Computed values

Calculations on a neutral sulfur monovacancy (V_S) (site 2 of 7) in Mg₄Zn₄S₇Se [No. 6] (32-atom supercell, elemental reference states) with PET-MAD-S 1.6 (machine-learned potential) yield a formation energy of 4.4 eV.

With WC, we obtain for MoW3Pt4 [Fmm2] an electronic DOS in a window of about ±0.4 eV centered on the Fermi energy of 0.638 states/eV per atom.

With r²SCAN+D3(BJ)-ATM, we obtain for RbSnCl₂I [No. 11] an E_form of -1.5 eV atom⁻¹.

Calculations on yttrium oxide (YO₂) [No. 12] with DFT-HSE06 yield an a of 6.765 Å, a b of 3.703 Å, a c of 6.173 Å, a mass density of 5.223 g/cm^3, a mean distance to the closest neighbouring atom of 1.977 Å and a β (conventional cell) of 96.21 deg.